Computed values

r2SCAN-D4//ωB97X-D3(BJ) predicts that the gas-phase dissociation Si(nPr)(OMe)2 → Si(OMe)2 + nPr (remark: not checked against measurements) has a bond dissociation energy at 0 K of 1.62 eV.
CCSD(T)//ωB97X-D3(BJ) predicts that the gas-phase dissociation GeH3Cl → GeH3 + Cl (remark: not checked against measurements) has a bond dissociation energy at 0 K of 4.08 eV.
r2SCAN-D4//ωB97X-D3(BJ) gives the splitting of a free IrHF2 molecule into neutral IrF2 and H fragments (remark: not checked against measurements) a bond dissociation energy at 0 K of 3.16 eV.
PBE0-D3(BJ)//ωB97X-D3(BJ) predicts that the gas-phase dissociation CO2 → CO + O (remark: not checked against measurements) has a bond dissociation energy at 0 K of 5.71 eV.
r2SCAN-D4//ωB97X-D3(BJ) predicts that the gas-phase dissociation AsF2 → AsF + F (remark: not checked against measurements) has a bond dissociation energy at 0 K of 4.60 eV.
r2SCAN-D4//ωB97X-D3(BJ) predicts that the gas-phase dissociation ZrCpCl → ZrCl + Cp (remark: not checked against measurements; a ground state's spin is unsure) has a bond dissociation energy at 0 K of 4.75 eV.
ωB97M-V//ωB97X-D3(BJ) predicts that the splitting of a free WS2 molecule into neutral WS and S fragments (remark: not checked against measurements; a ground state's spin is unsure) has a bond dissociation energy at 0 K of 5.00 eV.
CCSD(T)//ωB97X-D3(BJ) gives the splitting of a free IrOCl4 molecule into neutral IrOCl3 and Cl fragments (remark: not checked against measurements; some of this molecule's thresholds have a large triples correction) a bond dissociation energy at 0 K of 1.32 eV.
ωB97M-V//ωB97X-D3(BJ) predicts that the gas-phase dissociation C3H6 → allyl + H (parent molecule: propene, allyl: allyl radical) (remark: not checked against measurements) has a bond dissociation energy at 0 K of 3.70 eV.
PBE0-D3(BJ)//ωB97X-D3(BJ) gives the gas-phase dissociation GaCl2(OtBu) → GaCl(OtBu) + Cl (remark: not checked against measurements) a bond dissociation energy at 0 K of 4.12 eV.
PBE0-D3(BJ)//ωB97X-D3(BJ) predicts that the gas-phase dissociation ZnCl(NiPr2) → ZnCl + NiPr2 (remark: not checked against measurements) has a bond dissociation energy at 0 K of 2.88 eV.
B2GP-PLYP-D3(BJ)//ωB97X-D3(BJ) gives Si(OSiH3)(g) dissociating to Si(g) and SiH3O(g) (remark: not checked against measurements) a bond dissociation energy at 0 K of 5.26 eV.